According to PET-OMAD-S (machine-learned potential), TiIrCu (Cmcm) (at p = 5 GPa) (remark: without LO-TO splitting) has a highest optical phonon frequency at Γ of 290 cm-1.